Computed values

Calculations on a full inhibitor layer of ethanol (bound by EtOH → C2H5O* + ½ H2) on clean (0001) surface of ruthenium (1.57 nm² cell, 5.7 molecules per nm²) with r2SCAN+rVV10 yield a ⟨d(O–Ru)⟩ for bonds to the surface of 2.17 Å, a mean charge of a molecule's largest adsorbed fragment from Bader analysis of -0.54 e and a change in the cell's dipole moment from the uninhibited surface (positive if its positive end points outward) of 1.57 e Å.